DFT results

DFT-PBEsol run on tetragonal Zr5VRu4(101) slab (space group P4/mmm), thickness t = 12.7 Å (remark: doubtful) finished: surface energy = 2.70 J/m²
DFT-r2SCAN run on tetragonal MoCo8(110) slab (space group I4/mmm), thickness t = 15.8 Å (remark: doubtful) finished: surface energy = 2.37 J/m²
DFT-HSE06 run on monoclinic Hf2Mo3Si4(010) slab (space group P2_1/c), thickness t = 10.0 Å (remark: doubtful: it includes the strain energy of another functional's geometry) finished: surface energy = 2.40 J/m²
HSEsol+SOC run on tetragonal CuSn4(100) slab (space group P4/nbm), thickness t = 6.3 Å (remark: doubtful: it includes the strain energy of another functional's geometry) finished: surface energy = 0.37 J/m²
DFT-PBEsol run on tetragonal MgHgTe2(110) slab (space group I-42d), thickness t = 11.4 Å finished: surface energy = 0.27 J/m²
r2SCAN+rVV10 run on ZnHfN2 (space group P3m1), (11-20) surface, 9.7 Å film finished: surface energy = 1.96 J/m²
mBEEF run on monoclinic SrTeF6(100) slab (space group C2/m), thickness t = 8.9 Å (remark: doubtful: it includes the strain energy of another functional's geometry) finished: surface energy = 0.18 J/m²
DFT-PBEsol run on Al3AsSb2 (space group I-4m2), (100) surface, 6.4 Å film finished: surface energy = 0.70 J/m²